* La2Au2Ga [No. 127], (100) facet, t_film = 15.7 Å: PBEsol calculated electronic band gap 0.00 eV
* Sc2AsSe [No. 194], bismuth substituting for scandium, with 25% bismuth: LDA density of states within about 0.4 eV of the Fermi energy 0.493 states/eV per atom